DFT results

MgO (Fm-3m), Ga_Mg-Na_Mg complex, charge -1, spin 1/2, about C2v symmetry, nucleus: Na with 6 O at 2.21 to 2.23 Å, part of the defect, 2.89 Å from the atom with the most spin by r2SCAN on HSE06 geometries (remark: this charge is never the stable one; the isotropic part lacks core polarization) -> ²³Na isotropic hyperfine coupling constant 2.70 MHz, anisotropic HFCC b for Na-23 (A_parallel = a + 2b) 0.35 MHz